Calculated properties

We ran r²SCAN on an O atom (bonded to 1 In, 1 Ga and 2 Zn; 3.19 Å from the defect) at an O vacancy (charge +2; the missing O was bonded to 1 In, 1 Ga and 1 Zn; nearest metals In at 2.5 Å, Zn at 2.7 Å, Ga at 2.8 Å, Zn at 3.0 Å and In at 3.1 Å) in low-density a-InGaZnO₄ (ρ = 5.24 g/cm³) (remark: such values missed their lab check; a learned potential made the glass; the sign means little, as η is near 1) and found that its ¹⁷O quadrupolar coupling constant C_Q is 1.62 MHz and its EFG tensor asymmetry is 0.91.